compound & symmetry & system & method & remark & E$_{form}$ [eV] \\
\hline
ordered Hg$_{0.625}$Zn$_{0.375}$Te & P1 & neutral point defect Zn$_{\mathrm{Te}}$ (site 4 of 8), 32-atom cell, from the pure elements & GAM & doubtful: it includes the strain energy of another functional's geometry & 1.96 \\
La2Pd5P2 & P4/mmm & neutral C interstitial, 36-atom cell, from the pure elements & rev-vdW-DF2 & doubtful: it includes the strain energy of another functional's geometry & 1.79 \\
AgCu$_{2}$Al & P4mm & neutral point defect V$_{\mathrm{Cu}}$ (8-fold site), 32-atom cell, from the pure elements & DFT (LDA) & doubtful: it includes the strain energy of another functional's geometry & 1.12 \\
Sc$_{4}$SbTe$_{4}$ & C2/m & neutral point defect V$_{\mathrm{Te}}$ (5-fold site), 27-atom cell, from the pure elements & DFT-HSE06 & doubtful: it includes the strain energy of another functional's geometry & 3.96 \\
In$_{3}$Al$_{2}$AsSb$_{4}$ & Imm2 & neutral point defect V$_{\mathrm{Al}}$ (next to 2 As and 2 Sb), 30-atom cell, from the pure elements & DFT-PBEsol & doubtful & 2.73 \\
SrBi$_{2}$ZrO$_{6}$ & R3 & neutral point defect Bi$_{\mathrm{Sr}}$, 40-atom cell, from the pure elements & r²SCAN+D3(BJ) & - & 5.61 \\
Ca$_{2}$Pt$_{3}$InAl$_{4}$ & P$\bar{4}$m2 & neutral point defect V$_{\mathrm{Pt}}$ (5-fold site), 30-atom cell, from the pure elements & r²SCAN+SOC & doubtful: it includes the strain energy of another functional's geometry & 3.42 \\
La$_{6}$CO$_{5}$ & C2/m & neutral point defect O$_{\mathrm{i}}$, 36-atom cell, from the pure elements & r²SCAN+rVV10 & doubtful: it includes the strain energy of another functional's geometry & -4.26 \\
Mn$_{3}$FeSi$_{4}$ & R3 & neutral point defect Fe$_{\mathrm{Si}}$ (next to 1 Fe, 6 Mn and 6 Si), 32-atom cell, from the pure elements & rSCAN & doubtful: it includes the strain energy of another functional's geometry & 1.34 \\
ordered GaTe$_{0.25}$S$_{0.75}$ & P3m1 & neutral point defect V$_{\mathrm{Ga}}$ (site 1 of 4), 32-atom cell, from the pure elements & DFT (LDA) & doubtful: it includes the strain energy of another functional's geometry & 3.03 \\
RuPt$_{4}$NiGe$_{4}$ & Amm2 & neutral point defect C$_{\mathrm{i}}$, 30-atom cell, from the pure elements & DFT-r2SCAN & - & 1.69 \\
CaY$_{2}$Cu$_{6}$ & P6/mmm & neutral point defect Cu$_{\mathrm{i}}$, 27-atom cell, from the pure elements & DFT-HSE06 & doubtful: it includes the strain energy of another functional's geometry & 0.72 \\